DFT results

v2-sregTM run on trigonal Hf2TiSe3Te3 [P3m1], under uniaxial strain of +1.5% in the [11-20] direction finished: N(E) within ~0.2 eV of EF = 0.242 states/eV per atom
GGA-PBEsol run on orthorhombic Zr-Mo compound Zr3Mo [Cmmm] finished: N(E) within ~0.2 eV of EF = 1.229 states/eV per atom
r2SCAN+rVV10 run on rhombohedral Ag-Al compound AgAl4 [R-3m] finished: N(E) within ~0.2 eV of EF = 0.322 states/eV per atom
HSE run on La3In2 [I4/mmm] finished: N(E) within ~0.2 eV of EF = 1.214 states/eV per atom
HISS run on orthorhombic tungsten silicide [Fddd] finished: N(E) within ~0.2 eV of EF = 0.141 states/eV per atom
r²SCAN run on orthorhombic La-Y-Pd-Cu compound LaYPdCu [Amm2] finished: N(E) within ~0.2 eV of EF = 0.743 states/eV per atom, avg. Fermi velocity vF = 3.950 10⁵ m/s, ħω_p (directional average) = 3.850 eV, orientationally averaged ρλ figure of merit = 15.16 10⁻¹⁶ Ω m²
HSE run on LaZnAs [P63/mmc] finished: N(E) within ~0.2 eV of EF = 0.143 states/eV per atom, isotropic shear modulus μ (Hill approximation) = 48.27 GPa, VRH Young's modulus = 119.0 GPa, stiffness matrix element C11 = 138.2 GPa, stiffness matrix element C12 = 52.67 GPa, stiffness matrix element C13 = 46.24 GPa
GGA-PBEsol run on orthorhombic Co-Cu-Al compound CoCuAl2 [Imm2] finished: N(E) within ~0.2 eV of EF = 0.358 states/eV per atom, avg. Fermi velocity vF = 4.780 10⁵ m/s, isotropic shear modulus μ (Hill approximation) = 50.85 GPa, VRH Young's modulus = 137.8 GPa, Poisson's ratio (Voigt–Reuss–Hill average) = 0.355, polycrystalline longitudinal elastic wave velocity vl = 6.127 km/s
HSE12s run on rhombohedral Ta-W-Mo compound Ta2W4Mo [R-3m] finished: N(E) within ~0.2 eV of EF = 0.302 states/eV per atom
LDA run on trigonal In3GaNAs3 [P3m1] finished: N(E) within ~0.2 eV of EF = 0.115 states/eV per atom
vdW-DF3-opt2 run on rhombohedral ordered Sn0.25Ge0.75 [R3m], under biaxial strain of +1% in the (0001) plane, other dimensions fixed finished: N(E) within ~0.2 eV of EF = 0.085 states/eV per atom
vdW-DF-cx run on tetragonal Mg-Y compound Mg3Y [I4/mmm] finished: N(E) within ~0.2 eV of EF = 0.635 states/eV per atom